Calculated properties

unsupported (001) thin film of β-phase (C2/m) Ga2O3 with a thickness of 6 cation layers, indexed on a 12.2 × 3.0 × 5.8 Å cell, 2×1 cell, with 4 H2O taken up on each face per 37 Å² cell / LDA on r2SCAN+rVV10 geometries (remark: not checked against measurements) / energy relative to the bulk β (C2/m) phase and free H2O at 0 K: -255.6 meV per cation